DFT-LDA predicts that $\mathrm{I_{Te}}$ in tetradymite-type Bi$_2$Te$_2$Se (1 in every 14 substituted) has a substitution energy of -0.2 eV.

PET-OMAD-S (machine-learned potential) gives Ga3AlPN2As (Pm) a G$_{Hill}$ of 63.54 GPa, an aggregate Young's modulus Y (VRH) of 160.1 GPa, a ΔH$_{mix}$ relative to Ga$_3$AlP$_3$As (Pm) and Ga$_3$AlN$_3$As (Pm) of 16.48 meV atom⁻¹, a ν$_{VRH}$ of 0.260, a Vickers hardness (empirical model) of 9.594 GPa and an isotropic aggregate V$_P$ of 6.306 km/s.

hybrid DFT (HSE06) predicts that Fe$_2$PtPdNi$_2$ (110) (P4/mmm) (film thickness 3.7 Å) has a net magnetization of 1.6 Bohr magnetons per atom.

r2SCAN+D3(BJ) gives Ga$_2$Te$_3$Se$_2$ (C2/m) (remark: doubtful) a ν$_{VRH}$ of 0.205.

DFT (r2SCAN) predicts that Cd$_3$HgS$_4$ (Pm-3m) has a density ρ of 6.724 g/cc, an average distance from each atom to its closest neighbor of 2.740 angstrom, an a of 5.479 angstrom, a mean nearest-neighbour (NN) distance of cadmium for a coordination number of 6 of 2.740 angstrom and a mean nearest-neighbour (NN) distance of mercury for a coordination number of 6 of 2.740 angstrom.

DFT (r2SCAN) gives TaPt (001) (Pmma) (film thickness 14.9 Å) an average distance from each atom to its closest neighbor of 2.759 angstrom, a height difference between the highest and lowest nuclei in the film of 12.92 angstrom and a minimum interatomic distance of 2.721 angstrom.

DFT (r2SCAN) gives WAu$_9$Sn$_2$ (P1) (small pair separation) (remark: doubtful: the reference from which the result counts may be unsound) a pair association energy (negative favors association) of -1.363 eV.

HSE06+D3(BJ) predicts that $\mathrm{Ta_{Nb}}$ in NbReS$_4$ (P-1) (1 in every 6 substituted) (remark: doubtful: the cells may differ in a second way, such as a distortion that only some of them made, so their differences needn't come from the stated change) has an electronic density of states near the Fermi level (within about 0.4 eV) of 0.135 states/eV per atom.